formula & space group & case & method & calculated E_gap [eV] \\
\hline
TiRuCoGe & F4̄3m, no. 216 & - & HISS & 0.00 \\
Ti₂PtNi₂ & P4/mbm, no. 127 & (100) slab, 10.1 Å film & HSE06 & 0.00 \\